Computed values

PET-OMAD-S (machine-learned potential) predicts that Hf2Pt3 (I4/mmm) has a volume of 17.2 A^3/atom.
DFT (r2SCAN) predicts that KClF6 (R-3) has a volume of 13.8 A^3/atom.
MACE-MPA-0 (machine-learned potential) gives V2MnOs (P4/mmm) a volume of 12.8 A^3/atom.
DFT-PBEsol predicts that RuZn6 (Fm-3m) has a volume of 14.7 A^3/atom.